According to HSE06, MoPt<sub>4</sub> in I4/m, #87 has a mean density of states in a window of roughly ±0.2 eV centred on E<sub>F</sub> of 0.649 states/eV per atom, a Voigt–Reuss–Hill shear modulus of 116.6 GPa, a Young's modulus (Voigt–Reuss–Hill average) of 309.1 GPa, a C11 of 432.8 GPa, a C12 of 211.6 GPa and a C13 of 235.7 GPa. At the r2SCAN level, LaPtGe<sub>2</sub>Sn in I4mm, #107 shows a mean atomic volume of 22 Å3/atom. According to rev-vdW-DF2, ScCu<sub>3</sub>Ga<sub>2</sub>O<sub>6</sub> in P-3m1, #164 (remark: doubtful: it includes the strain energy of another functional's geometry) has an E<sub>f</sub> of -1.8 eV atom⁻¹. According to PBEsol, Sn<sub>2</sub>GeSiO<sub>8</sub> in C2/m, #12 has a polycrystalline shear wave velocity of 4.322 km/s and a Debye temperature from elastic constants of 657.6 K. At the MS-B86bl level, GaAl<sub>3</sub>As<sub>2</sub>P<sub>2</sub> in P3m1, #156 shows a calculated E<sub>gap</sub> of 1.6 eV. At the PBEsol level, CaPb<sub>2</sub>SnTe<sub>4</sub> in P4/mmm, #123 shows a CBM effective mass of 0.12 m_e. At the CHGNet 0.3.0 (machine-learned potential) level, CaIrO3-type magnesium metagermanate (+0.5% biaxial strain parallel to (100)) shows an E<sub>strain</sub> of 0.500 meV atom⁻¹ and a mean in-plane stress σ<sub>∥</sub> (positive = tensile) of 1.623 GPa. According to HSE06+D3(BJ), Lu3ScC2F4 in Cm has an E<sub>f</sub> of -2.6 eV atom⁻¹.